{"formula": "triclinic CsLiN₂H₄S₂O₆", "sg": "P1̄, no. 2", "case": "electrons", "xc": "HSE06 with spin–orbit coupling", "600 K Seebeck coefficient when doped to 1e+18 carriers per cubic centimeter [uV/K]": -500, "600 K Seebeck coefficient when doped to 1e+19 carriers per cubic centimeter [uV/K]": -304, "600 K Seebeck coefficient when doped to 1e+20 carriers per cubic centimeter [uV/K]": -129}
{"formula": "stannite Ag2CdGeSe4", "sg": "I-42m", "case": "holes", "xc": "r2SCAN with spin–orbit coupling", "remark": "The undoped crystal's own electrons and holes change the coefficient by 10 μV/K or more up to 10¹⁹ per cm³ at 600 K and up to 10²⁰ at 900 K, and the second set's often at heavier doping and lower temperature too. Those values, of which some even have their sign reversed, hang on the gap, and on giving electrons and holes the same relaxation time. r2SCAN usually makes a gap too narrow. HSE06 gives these bands a gap of 0.81 eV", "600 K Seebeck coefficient when doped to 1e+18 carriers per cubic centimeter [uV/K]": -85, "600 K Seebeck coefficient when doped to 1e+19 carriers per cubic centimeter [uV/K]": 394, "600 K Seebeck coefficient when doped to 1e+20 carriers per cubic centimeter [uV/K]": 273, "600 K Seebeck coefficient when doped to 1e+21 carriers per cubic centimeter [uV/K]": 128}
{"formula": "orthorhombic iodyl fluoride (IO₂F)", "sg": "P2₁2₁2₁, no. 19", "case": "electrons", "xc": "HSE06 with spin–orbit coupling", "600 K Seebeck coefficient when doped to 1e+18 carriers per cubic centimeter [uV/K]": -608, "600 K Seebeck coefficient when doped to 1e+19 carriers per cubic centimeter [uV/K]": -410, "600 K Seebeck coefficient when doped to 1e+20 carriers per cubic centimeter [uV/K]": -214, "600 K Seebeck coefficient when doped to 1e+21 carriers per cubic centimeter [uV/K]": -67}
{"formula": "monoclinic tin sesquioxide (Sn₂O₃)", "sg": "C2/m, no. 12", "case": "electrons", "xc": "r2SCAN with spin–orbit coupling", "600 K Seebeck coefficient when doped to 1e+18 carriers per cubic centimeter [uV/K]": -514, "600 K Seebeck coefficient when doped to 1e+19 carriers per cubic centimeter [uV/K]": -318, "600 K Seebeck coefficient when doped to 1e+20 carriers per cubic centimeter [uV/K]": -140, "600 K Seebeck coefficient when doped to 1e+21 carriers per cubic centimeter [uV/K]": -67}
{"formula": "tetragonal Cs₂MgH₄", "sg": "I4/mmm, no. 139", "case": "holes", "xc": "r2SCAN with spin–orbit coupling", "600 K Seebeck coefficient when doped to 1e+18 carriers per cubic centimeter [uV/K]": 747, "600 K Seebeck coefficient when doped to 1e+19 carriers per cubic centimeter [uV/K]": 549, "600 K Seebeck coefficient when doped to 1e+20 carriers per cubic centimeter [uV/K]": 351, "600 K Seebeck coefficient when doped to 1e+21 carriers per cubic centimeter [uV/K]": 158}
{"formula": "RbLiMoO4", "sg": "Cc", "case": "electrons", "xc": "HSE06 with spin–orbit coupling", "remark": "The electrons are so heavy that they may hop rather than move in bands, which the calculation assumes", "600 K Seebeck coefficient when doped to 1e+18 carriers per cubic centimeter [uV/K]": -802, "600 K Seebeck coefficient when doped to 1e+19 carriers per cubic centimeter [uV/K]": -603, "600 K Seebeck coefficient when doped to 1e+20 carriers per cubic centimeter [uV/K]": -405, "600 K Seebeck coefficient when doped to 1e+21 carriers per cubic centimeter [uV/K]": -204}
{"formula": "monoclinic CaAl₂TiO₆", "sg": "C2/c, no. 15", "case": "electrons", "xc": "HSE06 with spin–orbit coupling", "remark": "The electrons are so heavy that they may hop rather than move in bands, which the calculation assumes", "600 K Seebeck coefficient when doped to 1e+18 carriers per cubic centimeter [uV/K]": -821, "600 K Seebeck coefficient when doped to 1e+19 carriers per cubic centimeter [uV/K]": -623, "600 K Seebeck coefficient when doped to 1e+20 carriers per cubic centimeter [uV/K]": -424, "600 K Seebeck coefficient when doped to 1e+21 carriers per cubic centimeter [uV/K]": -225}
{"formula": "Cu2HgSiS4", "sg": "I-42m", "case": "holes", "xc": "r2SCAN with spin–orbit coupling", "remark": "The undoped crystal's own electrons and holes change the coefficient by 10 μV/K or more up to 10¹⁸ per cm³ at 600 K and up to 10¹⁹ at 900 K, and the second set's often at heavier doping and lower temperature too. Those values, of which some even have their sign reversed, hang on the gap, and on giving electrons and holes the same relaxation time. r2SCAN usually makes a gap too narrow. HSE06 gives these bands a gap of 1.56 eV", "600 K Seebeck coefficient when doped to 1e+18 carriers per cubic centimeter [uV/K]": 711, "600 K Seebeck coefficient when doped to 1e+19 carriers per cubic centimeter [uV/K]": 559, "600 K Seebeck coefficient when doped to 1e+20 carriers per cubic centimeter [uV/K]": 365, "600 K Seebeck coefficient when doped to 1e+21 carriers per cubic centimeter [uV/K]": 186}
{"formula": "tetragonal copper thiophosphate (Cu₃PS₄)", "sg": "I4̄2m, no. 121", "case": "holes", "xc": "HSE06 with spin–orbit coupling", "600 K Seebeck coefficient when doped to 1e+18 carriers per cubic centimeter [uV/K]": 750, "600 K Seebeck coefficient when doped to 1e+19 carriers per cubic centimeter [uV/K]": 552, "600 K Seebeck coefficient when doped to 1e+20 carriers per cubic centimeter [uV/K]": 359, "600 K Seebeck coefficient when doped to 1e+21 carriers per cubic centimeter [uV/K]": 184}
{"formula": "hexagonal Sr₄Nb₂O₉", "sg": "P6₃/m, no. 176", "case": "holes", "xc": "r2SCAN with spin–orbit coupling", "remark": "The holes are so heavy that they may hop rather than move in bands, which the calculation assumes", "600 K Seebeck coefficient when doped to 1e+18 carriers per cubic centimeter [uV/K]": 800, "600 K Seebeck coefficient when doped to 1e+19 carriers per cubic centimeter [uV/K]": 602, "600 K Seebeck coefficient when doped to 1e+20 carriers per cubic centimeter [uV/K]": 403, "600 K Seebeck coefficient when doped to 1e+21 carriers per cubic centimeter [uV/K]": 203}
{"formula": "monoclinic YGaO₃", "sg": "C2/c, no. 15", "case": "electrons", "xc": "r2SCAN with spin–orbit coupling", "600 K Seebeck coefficient when doped to 1e+18 carriers per cubic centimeter [uV/K]": -475, "600 K Seebeck coefficient when doped to 1e+19 carriers per cubic centimeter [uV/K]": -280, "600 K Seebeck coefficient when doped to 1e+20 carriers per cubic centimeter [uV/K]": -111}
{"formula": "monoclinic Ba₂Mg₂As₂O", "sg": "C2/m, no. 12", "case": "electrons", "xc": "r2SCAN with spin–orbit coupling", "600 K Seebeck coefficient when doped to 1e+18 carriers per cubic centimeter [uV/K]": -477, "600 K Seebeck coefficient when doped to 1e+19 carriers per cubic centimeter [uV/K]": -282, "600 K Seebeck coefficient when doped to 1e+20 carriers per cubic centimeter [uV/K]": -115}
{"formula": "rhombohedral ZrSnO₃", "sg": "R3̄, no. 148", "case": "electrons", "xc": "r2SCAN with spin–orbit coupling", "600 K Seebeck coefficient when doped to 1e+18 carriers per cubic centimeter [uV/K]": -772, "600 K Seebeck coefficient when doped to 1e+19 carriers per cubic centimeter [uV/K]": -574, "600 K Seebeck coefficient when doped to 1e+20 carriers per cubic centimeter [uV/K]": -375, "600 K Seebeck coefficient when doped to 1e+21 carriers per cubic centimeter [uV/K]": -176}
{"formula": "monoclinic GaAl₃N₄", "sg": "Cm, no. 8", "case": "holes", "xc": "r2SCAN with spin–orbit coupling", "600 K Seebeck coefficient when doped to 1e+18 carriers per cubic centimeter [uV/K]": 716, "600 K Seebeck coefficient when doped to 1e+19 carriers per cubic centimeter [uV/K]": 518, "600 K Seebeck coefficient when doped to 1e+20 carriers per cubic centimeter [uV/K]": 327, "600 K Seebeck coefficient when doped to 1e+21 carriers per cubic centimeter [uV/K]": 170}
{"formula": "orthorhombic K₂Ni₃S₄", "sg": "Fddd, no. 70", "case": "electrons", "xc": "r2SCAN with spin–orbit coupling", "remark": "The undoped crystal's own electrons and holes change the coefficient by 10 μV/K or more up to 10¹⁹ per cm³ at 900 K, and the second set's often at heavier doping and lower temperature too. Those values hang on the gap, and on giving electrons and holes the same relaxation time. r2SCAN usually makes a gap too narrow. HSE06 gives these bands a gap of 2.20 eV", "600 K Seebeck coefficient when doped to 1e+18 carriers per cubic centimeter [uV/K]": -734, "600 K Seebeck coefficient when doped to 1e+19 carriers per cubic centimeter [uV/K]": -540, "600 K Seebeck coefficient when doped to 1e+20 carriers per cubic centimeter [uV/K]": -341, "600 K Seebeck coefficient when doped to 1e+21 carriers per cubic centimeter [uV/K]": -141}
{"formula": "monoclinic BaPt(SO₄)₂", "sg": "C2/m, no. 12", "case": "electrons", "xc": "HSE06 with spin–orbit coupling", "600 K Seebeck coefficient when doped to 1e+18 carriers per cubic centimeter [uV/K]": -759, "600 K Seebeck coefficient when doped to 1e+19 carriers per cubic centimeter [uV/K]": -561, "600 K Seebeck coefficient when doped to 1e+20 carriers per cubic centimeter [uV/K]": -361, "600 K Seebeck coefficient when doped to 1e+21 carriers per cubic centimeter [uV/K]": -154}
{"formula": "Bi2ZnF8", "sg": "C2/m", "case": "electrons", "xc": "r2SCAN with spin–orbit coupling", "600 K Seebeck coefficient when doped to 1e+18 carriers per cubic centimeter [uV/K]": -736, "600 K Seebeck coefficient when doped to 1e+19 carriers per cubic centimeter [uV/K]": -538, "600 K Seebeck coefficient when doped to 1e+20 carriers per cubic centimeter [uV/K]": -340, "600 K Seebeck coefficient when doped to 1e+21 carriers per cubic centimeter [uV/K]": -150}
{"formula": "orthorhombic MgCdTe₂", "sg": "Pmn2₁, no. 31", "case": "holes", "xc": "HSE06 with spin–orbit coupling", "600 K Seebeck coefficient when doped to 1e+18 carriers per cubic centimeter [uV/K]": 589, "600 K Seebeck coefficient when doped to 1e+19 carriers per cubic centimeter [uV/K]": 393, "600 K Seebeck coefficient when doped to 1e+20 carriers per cubic centimeter [uV/K]": 211, "600 K Seebeck coefficient when doped to 1e+21 carriers per cubic centimeter [uV/K]": 68}
{"formula": "hexagonal Hg₃AsS₄Cl", "sg": "P6₃mc, no. 186", "case": "holes", "xc": "r2SCAN with spin–orbit coupling", "600 K Seebeck coefficient when doped to 1e+18 carriers per cubic centimeter [uV/K]": 711, "600 K Seebeck coefficient when doped to 1e+19 carriers per cubic centimeter [uV/K]": 512, "600 K Seebeck coefficient when doped to 1e+20 carriers per cubic centimeter [uV/K]": 313, "600 K Seebeck coefficient when doped to 1e+21 carriers per cubic centimeter [uV/K]": 110}
{"formula": "monoclinic Mg₂Si₂As₃P", "sg": "C2, no. 5", "case": "holes", "xc": "HSE06 with spin–orbit coupling", "600 K Seebeck coefficient when doped to 1e+18 carriers per cubic centimeter [uV/K]": 574, "600 K Seebeck coefficient when doped to 1e+19 carriers per cubic centimeter [uV/K]": 383, "600 K Seebeck coefficient when doped to 1e+20 carriers per cubic centimeter [uV/K]": 230, "600 K Seebeck coefficient when doped to 1e+21 carriers per cubic centimeter [uV/K]": 119}
{"formula": "NaPt3O4", "sg": "Pm-3n", "case": "holes", "xc": "r2SCAN with spin–orbit coupling", "remark": "The undoped crystal's own electrons and holes change the coefficient by 10 μV/K or more up to 10²¹ per cm³ at 300 K, up to 10²¹ at 600 K and up to 10²¹ at 900 K, and the second set's often at heavier doping and lower temperature too. Those values hang on the overlap, and on giving electrons and holes the same relaxation time. r2SCAN can close a real gap", "600 K Seebeck coefficient when doped to 1e+18 carriers per cubic centimeter [uV/K]": 8, "600 K Seebeck coefficient when doped to 1e+19 carriers per cubic centimeter [uV/K]": 8, "600 K Seebeck coefficient when doped to 1e+20 carriers per cubic centimeter [uV/K]": 8, "600 K Seebeck coefficient when doped to 1e+21 carriers per cubic centimeter [uV/K]": 3}
{"formula": "MgIn2GeN4", "sg": "I-42m", "case": "electrons", "xc": "r2SCAN with spin–orbit coupling", "600 K Seebeck coefficient when doped to 1e+18 carriers per cubic centimeter [uV/K]": -340, "600 K Seebeck coefficient when doped to 1e+19 carriers per cubic centimeter [uV/K]": -159, "600 K Seebeck coefficient when doped to 1e+20 carriers per cubic centimeter [uV/K]": -50}
{"formula": "monoclinic Bi₂ZnO₄", "sg": "C2/m, no. 12", "case": "holes", "xc": "r2SCAN with spin–orbit coupling", "600 K Seebeck coefficient when doped to 1e+18 carriers per cubic centimeter [uV/K]": 644, "600 K Seebeck coefficient when doped to 1e+19 carriers per cubic centimeter [uV/K]": 446, "600 K Seebeck coefficient when doped to 1e+20 carriers per cubic centimeter [uV/K]": 256, "600 K Seebeck coefficient when doped to 1e+21 carriers per cubic centimeter [uV/K]": 116}
{"formula": "Ba2AuAs", "sg": "Fm-3m", "case": "electrons", "xc": "HSE06 with spin–orbit coupling", "600 K Seebeck coefficient when doped to 1e+18 carriers per cubic centimeter [uV/K]": -551, "600 K Seebeck coefficient when doped to 1e+19 carriers per cubic centimeter [uV/K]": -355, "600 K Seebeck coefficient when doped to 1e+20 carriers per cubic centimeter [uV/K]": -171, "600 K Seebeck coefficient when doped to 1e+21 carriers per cubic centimeter [uV/K]": -53}
{"formula": "monoclinic niobium diarsenide (NbAs₂)", "sg": "C2/m, no. 12", "case": "holes", "xc": "r2SCAN with spin–orbit coupling", "remark": "The undoped crystal's own electrons and holes change the coefficient by 10 μV/K or more up to 10²⁰ per cm³ at 300 K, up to 10²¹ at 600 K and up to 10²¹ at 900 K, and the second set's often at heavier doping and lower temperature too. Those values, of which some even have their sign reversed, hang on the overlap, and on giving electrons and holes the same relaxation time. r2SCAN can close a real gap. HSE06 gives these bands no gap", "600 K Seebeck coefficient when doped to 1e+18 carriers per cubic centimeter [uV/K]": -11, "600 K Seebeck coefficient when doped to 1e+19 carriers per cubic centimeter [uV/K]": -9, "600 K Seebeck coefficient when doped to 1e+20 carriers per cubic centimeter [uV/K]": 11, "600 K Seebeck coefficient when doped to 1e+21 carriers per cubic centimeter [uV/K]": 62}
{"formula": "cubic YbMgNiH₄", "sg": "P2₁3, no. 198", "case": "holes", "xc": "r2SCAN with spin–orbit coupling", "remark": "The undoped crystal's own electrons and holes change the coefficient by 10 μV/K or more up to 10²⁰ per cm³ at 300 K, up to 10²¹ at 600 K and up to 10²¹ at 900 K, and the second set's often at heavier doping and lower temperature too. Those values, of which some even have their sign reversed, hang on the gap, and on giving electrons and holes the same relaxation time. r2SCAN usually makes a gap too narrow. HSE06 gives these bands a gap of 1.86 eV; The holes are so heavy that they may hop rather than move in bands, which the calculation assumes", "600 K Seebeck coefficient when doped to 1e+18 carriers per cubic centimeter [uV/K]": -347, "600 K Seebeck coefficient when doped to 1e+19 carriers per cubic centimeter [uV/K]": -349, "600 K Seebeck coefficient when doped to 1e+20 carriers per cubic centimeter [uV/K]": -370, "600 K Seebeck coefficient when doped to 1e+21 carriers per cubic centimeter [uV/K]": -413}
{"formula": "monoclinic Bi₂OF₄", "sg": "C2/c, no. 15", "case": "holes", "xc": "HSE06 with spin–orbit coupling", "600 K Seebeck coefficient when doped to 1e+18 carriers per cubic centimeter [uV/K]": 774, "600 K Seebeck coefficient when doped to 1e+19 carriers per cubic centimeter [uV/K]": 576, "600 K Seebeck coefficient when doped to 1e+20 carriers per cubic centimeter [uV/K]": 378, "600 K Seebeck coefficient when doped to 1e+21 carriers per cubic centimeter [uV/K]": 182}
{"formula": "orthorhombic potassium orthonitrate (K₃NO₄)", "sg": "Pnma, no. 62", "case": "holes", "xc": "r2SCAN with spin–orbit coupling", "remark": "The holes are so heavy that they may hop rather than move in bands, which the calculation assumes", "600 K Seebeck coefficient when doped to 1e+18 carriers per cubic centimeter [uV/K]": 872, "600 K Seebeck coefficient when doped to 1e+19 carriers per cubic centimeter [uV/K]": 674, "600 K Seebeck coefficient when doped to 1e+20 carriers per cubic centimeter [uV/K]": 475, "600 K Seebeck coefficient when doped to 1e+21 carriers per cubic centimeter [uV/K]": 276}
{"formula": "orthorhombic AgTaO(SeO₃)₂", "sg": "Cmcm, no. 63", "case": "holes", "xc": "HSE06 with spin–orbit coupling", "remark": "The holes are so heavy that they may hop rather than move in bands, which the calculation assumes", "600 K Seebeck coefficient when doped to 1e+18 carriers per cubic centimeter [uV/K]": 803, "600 K Seebeck coefficient when doped to 1e+19 carriers per cubic centimeter [uV/K]": 605, "600 K Seebeck coefficient when doped to 1e+20 carriers per cubic centimeter [uV/K]": 406, "600 K Seebeck coefficient when doped to 1e+21 carriers per cubic centimeter [uV/K]": 204}
{"formula": "BaCaSn", "sg": "Pnma", "case": "holes", "xc": "HSE06 with spin–orbit coupling", "600 K Seebeck coefficient when doped to 1e+18 carriers per cubic centimeter [uV/K]": 456, "600 K Seebeck coefficient when doped to 1e+19 carriers per cubic centimeter [uV/K]": 425, "600 K Seebeck coefficient when doped to 1e+20 carriers per cubic centimeter [uV/K]": 234, "600 K Seebeck coefficient when doped to 1e+21 carriers per cubic centimeter [uV/K]": 82}
{"formula": "B1 indium nitride", "case": "holes", "xc": "r2SCAN with spin–orbit coupling", "remark": "The undoped crystal's own electrons and holes change the coefficient by 10 μV/K or more up to 10¹⁹ per cm³ at 600 K and up to 10²⁰ at 900 K, and the second set's often at heavier doping and lower temperature too. Those values, of which some even have their sign reversed, hang on the gap, and on giving electrons and holes the same relaxation time. r2SCAN usually makes a gap too narrow. HSE06 gives these bands a gap of 0.96 eV", "600 K Seebeck coefficient when doped to 1e+18 carriers per cubic centimeter [uV/K]": 29, "600 K Seebeck coefficient when doped to 1e+19 carriers per cubic centimeter [uV/K]": 566, "600 K Seebeck coefficient when doped to 1e+20 carriers per cubic centimeter [uV/K]": 434, "600 K Seebeck coefficient when doped to 1e+21 carriers per cubic centimeter [uV/K]": 236}
{"formula": "α-stannous pyrophosphate", "case": "holes", "xc": "r2SCAN with spin–orbit coupling", "600 K Seebeck coefficient when doped to 1e+18 carriers per cubic centimeter [uV/K]": 734, "600 K Seebeck coefficient when doped to 1e+19 carriers per cubic centimeter [uV/K]": 536, "600 K Seebeck coefficient when doped to 1e+20 carriers per cubic centimeter [uV/K]": 339, "600 K Seebeck coefficient when doped to 1e+21 carriers per cubic centimeter [uV/K]": 154}